Computed values

Compound	Space group	Case	Method	Remark	Result	expt.
PbSn2SSe2	P-3m1	-2.4% biaxial strain parallel to (11-20)	DFT (PBEsol)	without LO-TO splitting	maximum zone-center phonon frequency (no LO-TO splitting) 210 cm^-1	-
Fe6NiPt	P4/mmm	-	PET-OMat-S (machine-learned potential)	doubtful: it relaxed to a cell whose proportions differ from the given one's by over 8%	C44 95.94 GPa	-
MoNbS4	P-6m2	-	RPBE	-	theoretical band-gap energy 0.00 eV	-
Pd2Ni2GeSi3	Pm	-	PET-OMat-S (machine-learned potential)	without LO-TO splitting	maximum zone-center phonon frequency (no LO-TO splitting) 404 cm^-1	-
WAsBr	-	sheet, +0.5% biaxial strain in its plane	rev-vdW-DF2	-	minimum optical phonon frequency ω_min at the Γ point (imaginary modes negative) 133.6 cm^-1	-
Hf3ZrO8	Amm2	+1% [001] uniaxial strain, lateral dimensions fixed	DFT (PBE)	-	strain-induced change in total energy 0.742 meV per atom; uniaxial tensile stress (negative in compression) 2.529 GPa	-
PtPdSi2	Pmn21	-	PET-OMat-S (machine-learned potential)	-	minimum optical phonon frequency ω_min at the Γ point (imaginary modes negative) 45.05 cm^-1	-
In3Ga5TeSe7	Cm	-	MACE-MPA-0+D3(BJ) (machine-learned potential)	-	B_0 33 GPa	-
GeSi7	Amm2	+1% biaxial strain in the (100) plane, other dimensions held	DFT (PBEsol)	-	hole effective mass (harmonic mean over directions) 0.191 m_0	-
rock-salt MgS	Fm-3m	-1.5% biaxial strain parallel to (001)	GW (G0W0@PBE)	-	theoretical band-gap energy 4.19 eV	-
K3NbO8	I-42m	+1% biaxial strain in the (110) plane	DFT (PBEsol)	-	ε_⊥ (normal to the (110) plane) -0.868 %	-
NbMn2Al	Fm-3m	(001) plane strained biaxially by +1%, remaining dimensions unchanged	DFT (PBE)	-	DOS near E_F (about ±0.2 eV) 0.775 states/eV per atom; ⟨v_F⟩ 2.231 10⁵ m/s; spin polarization near the Fermi level -97.91 %; highest spin magnetic moment among all atomic sites 1.196 Bohr magnetons; strain-induced change in total energy 3.290 meV per atom; direction-averaged in-plane stress σ_ip (positive for tension) 4.190 GPa	-
W2Se3Te	-	2D sheet, biaxial in-plane strain ε = +1.6%	DFT (PBE)	-	mean nearest-neighbour distance 2.587 Å; separation of the outermost nuclei along the surface normal 3.526 Å; d_min(W–first shell) 2.550 Å; largest W–ligand distance in the first coordination shell 2.736 Å	-
B1 RbCl	-	-	r2SCAN meta-GGA	-	theoretical min. direct gap 5.557 eV	band gap = 8.2 eV (NaCl type)
Pb2Si3C4Ge	R3m	-	DFT-LDA	-	volume 15.0 A^3/atom	-
NbW	Cmme	-	DFT (PBEsol)	without LO-TO splitting	maximum zone-center phonon frequency (no LO-TO splitting) 230 cm^-1	-